With DFT-PBEsol, we obtain for $\mathrm{V_{Sc}}^{0}$ in Sc$_{3}$PtZn$_{3}$Si$_{2}$ (space group P31m) (27-atom host supercell, chemical potentials taken from the elemental phases) a ΔE$_{f}$ of 3.88 eV.
With PBEsol+SOC, we obtain for a neutral Ni interstitial in NiCdF6 (space group R-3) (32-atom cell) a net spin magnetization integrated over the cell of 4.005 Bohr magnetons, a largest atomic spin magnetic moment of 1.575 Bohr magnetons and a magnitude of the largest atomic orbital magnetic moment of 0.142 Bohr magnetons.